First-principles data

Task: estimate the DFT (r2SCAN) result for Hf2Ti10Mo4N15 (I4/mmm).
Answer: total magnetic moment per atom 0.00 Bohr magnetons per atom